r2SCAN + harmonic transition-state theory predicts that H migration by the interstitial mechanism in Ta5N6 (P63/mcm) (no tunneling, direction unspecified) (remark: not checked against measurements; the real crystal is probably full of vacancies, unlike this ideal one; most of the impurity would be trapped at vacancies, so a measured diffusivity would be lower) has a ratio of the diffusion coefficient of deuterium to that of hydrogen at 100 °C of 0.20, a ratio of the diffusion coefficient of deuterium to that of hydrogen at 400 °C of 0.39 and a ratio of the diffusion coefficient of deuterium to that of hydrogen at 800 °C of 0.53.